First-principles data

Hf2 Sc3 Sn3(001) surface (Cmcm, No. 63) by r2SCAN (remark: on (001), next to Sc) -> r2SCAN activation energy for dissociation of adsorbed CH4 0.77 eV, energy barrier for dissociating gaseous CH4 on the surface (r²SCAN) 0.39 eV, r2SCAN saddle-point energy for CH4 dissociation 0.39 eV